Computed values

Within HSEsol, InGa3Al3N7 (R3m) is found to have a computed smallest direct gap of 2.042 eV. Within HSE06, kesterite Cu₂ZnSnS₄ (+1.2% biaxial strain in the (001) plane) is found to have a computed smallest direct gap of 1.387 eV, an energy relative to the unstrained cell of 1.446 meV/atom and a mean in-plane stress, positive in tension of 0.948 GPa. Within r2SCAN, Ca₂BiI (No. 166) is found to have a computed smallest direct gap of 1.651 eV. K₂ScF₅ (No. 123) was studied in optB88-vdW, where its computed smallest direct gap equals 6.325 eV.